First-principles data

Task: estimate the r2SCAN result for CsRbLiBi (P21/m).
Answer: enthalpy of formation -0.56 eV atom⁻¹

Task: estimate the LDA result for B3GaP4 (P3m1).
Answer: enthalpy of formation -0.24 eV atom⁻¹

Task: estimate the OFR2 result for VWNbC3 (Imm2) (remark: doubtful: it includes the strain energy of another functional's geometry).
Answer: enthalpy of formation -0.37 eV atom⁻¹

Q: What does r2SCAN give for Cd4Te3Se (Amm2)?
A: The enthalpy of formation is -0.56 eV atom⁻¹.

Q: What does r2SCAN give for LaLuScCu3 (I4/mmm)?
A: The enthalpy of formation is -0.21 eV atom⁻¹.

Task: estimate the HSE06 result for BaCa2SeO6 (R-3).
Answer: enthalpy of formation -2.05 eV atom⁻¹

Q: What does BEEF-vdW give for LuInV2O8 (I-4)?
A: The enthalpy of formation is -2.51 eV atom⁻¹.

Task: estimate the HSE06 result for Hf4Cr (I4/m).
Answer: enthalpy of formation 0.28 eV atom⁻¹

Q: What does r2SCAN give for IrRhZnGa (F-43m)?
A: The enthalpy of formation is -0.54 eV atom⁻¹.

Task: estimate the MS2 result for MgZrIrMn (F-43m) (remark: doubtful: it includes the strain energy of another functional's geometry).
Answer: enthalpy of formation -0.31 eV atom⁻¹

Task: estimate the vdW-DF-cx result for YAlN2 (P3m1) (remark: doubtful: it includes the strain energy of another functional's geometry).
Answer: enthalpy of formation -1.54 eV atom⁻¹

Task: estimate the vdW-DF2 result for MgAu2ZnGa (P3m1).
Answer: enthalpy of formation -0.32 eV atom⁻¹

Task: estimate the r2SCAN result for HfMnCoGe (F-43m).
Answer: enthalpy of formation -0.20 eV atom⁻¹

Q: What does PBEsol give for NaRhSe2 (R-3m)?
A: The enthalpy of formation is -0.68 eV atom⁻¹.

Task: estimate the r²SCAN+rVV10 result for ScRhPd2 (P4/mmm).
Answer: enthalpy of formation -0.74 eV atom⁻¹

Q: What does vdW-DF-C09 give for HgGaSe2 (R-3m)?
A: The enthalpy of formation is -0.40 eV atom⁻¹.